Computed values

## Zr₄AsN₂S(112̄0) surface (space group P6̄m2, hexagonal), 6.8 Å film
DFT-r2SCAN results
electronic DOS in a window of about ±0.2 eV centered on the Fermi energy: 0.487 states/eV per atom

## FeRh3Al2 (space group P4/mmm), (101) surface, 8.4 Å film
DFT-r2SCAN results
electronic DOS in a window of about ±0.2 eV centered on the Fermi energy: 0.325 states/eV per atom
spin polarisation in the vicinity of the Fermi level: -20.63 %
highest spin moment of any atom: 3.491 Bohr magnetons

## NiBa₂O₄ (space group I4/mmm, tetragonal)
OFR2 results
electronic DOS in a window of about ±0.2 eV centered on the Fermi energy: 1.051 states/eV per atom

## Sc5Ru4Pt (space group P4/mmm)
DFT-PBEsol results
electronic DOS in a window of about ±0.2 eV centered on the Fermi energy: 0.644 states/eV per atom
Voigt–Reuss–Hill shear modulus: 62.14 GPa
Hill Young's modulus EH: 164.6 GPa
elastic tensor component C11: 258.8 GPa
elastic tensor component C12: 109.6 GPa
elastic tensor component C13: 103.6 GPa